DFT results

crystal & symmetry & functional & remark & net magnetic moment [μB/atom] \\
\hline
Mg2OsY3 & Cmmm & r²SCAN & - & 0.0 \\
Fe4Ge & I4/m & r²SCAN & - & 2.1 \\
K2Cu2HfSe4 & C2/m & r²SCAN & - & 0.0 \\
B2K3O12Ta3 & P-62m & HSE06 & - & 0.0 \\
AgErSn & P6_3mc & r²SCAN & 4f moments left out & 0.0 \\
Sc2BiTe & Pbcm & PBEsol & - & 0.0 \\
Zr5O2N4 & C2/m & r²SCAN & - & 0.0 \\
CdCo3Ni8O32P8 & P1 & r2SCAN+U & the magnetic order is undecided & 0.1 \\
Ba7O24SrTi8 & I4mm & r2SCAN+rVV10 & - & 0.0 \\
Ba7O32ScW8 & I-4 & B3LYP & the magnetic order is undecided & 0.0 \\
CoZn4 & I4/m & r2SCAN+rVV10 & - & 0.2 \\
zinc-blende SnC & F-43m & r²SCAN & - & 0.0 \\
AsCu3Te4 & I-42m & r2SCAN+rVV10 & - & 0.0 \\
cubic HfO2 & - & r2SCAN0 & - & 0.0 \\
ScTe & Fm-3m & r2SCAN+rVV10 & - & 0.0 \\
Cu2HgS2SnTe2 & C2 & r²SCAN & - & 0.0 \\
AgPbY & P-62m & r²SCAN & - & 0.0 \\
CeGeZn & P6_3/mmc & r²SCAN & the magnetic order is undecided & 0.0 \\
Cu2RbSe4Ta & Ama2 & r2SCAN+rVV10 & - & 0.0 \\
GeNb2 & Pnma & r²SCAN & - & 0.0 \\
In2Te4V & P-3m1 & r2SCAN+rVV10 & the magnetic order is undecided & 0.4 \\
Ag8In7RhSe8Te8 & C2 & r2SCAN+rVV10 & - & 0.0 \\
La & Im-3m & r²SCAN & - & 0.6 \\
AuCd3Sr4 & P4/mmm & r²SCAN & - & 0.0 \\